Calculated properties

crystal	space group	case	functional	remark	static permittivity
Mg4SSe2Te	P-4m2	+1.6% uniaxial strain along [110]	DFT (r2SCAN)	-	6.9
Ga4Se2Te3S	P1, No. 1	-	DFT (PBEsol)	doubtful	13.1
KLiO	F-43m	-	SOGGA	-	16.7
Be2Zn3SSe4	R3m	at 2 GPa	DFT (PBEsol)	-	8.8
MgZn3Se4	P-43m, No. 215	-	DFT (LDA)	-	9.4
In2Ga3AlN6	P3m1	-	DFT (PBEsol)	doubtful	11.5
ScAl2N3	I-4m2, No. 119	-	GAM	-	11.0
La3Tl3S3TeSe2	Cm	+1.8% shear strain between [100] and [010]	DFT (PBEsol)	-	21.4
Cs2PtI2Br2	Pmm2, No. 25	-	DFT (PBEsol)	-	5.6
Mg3GeS4	I-42m, No. 121	-	DFT (r2SCAN)	-	10.3
TlAsF4	C2	-	DFT (PBEsol)	-	13.5
HfTi2SiC4	P3m1, No. 156	-0.8% biaxial strain in the (0001) plane	DFT (r2SCAN)	doubtful	22.3